Simulation summary

Compound, Case, Method, Remark, Energy of the transition state relative to the neutral site alone and H2S in the gas [eV]
ordinary Si-Si bond close to the interface of SiO2 with Si0.75Ge0.25(001) coherently strained to Si, "1.6 Å into the Si0.75Ge0.25 from interface 1, total charge 0, reaction: Si-Si + H2S → Si-SH + H-Si", HSE06, "one path at one site in one model; an end point may not be fully relaxed; more than one step, with one saddle converged; not checked against measurements", 3.16